We ran HSE06 on the (100) surface of CsAc2F7 [Cmmm] (7.8 Å film) and found that its computed band gap is 7.39 eV.

We ran optB88-vdW on TaW3S7Se [No. 6] and found that its density of states within about 0.4 eV of the Fermi level is 0.272 states/eV per atom.